Calculated properties

Calculations on an O atom (bonded to 3 In and 1 Zn; 2.80 Å from the defect) at an O vacancy holding two H (charge +2; as one H on metal and a hydroxyl; the missing O was bonded to 3 In and 1 Ga; nearest metals In at 2.1 Å, In at 2.2 Å, Ga at 2.3 Å, In at 2.4 Å and Ga at 3.4 Å) in amorphous InGaZnO4 with r2SCAN meta-GGA (remark: such values missed their lab check; a learned potential made the glass; the sign means little, as η is near 1) yield a ¹⁷O C_Q of 1.04 MHz and a η (EFG) of 0.99.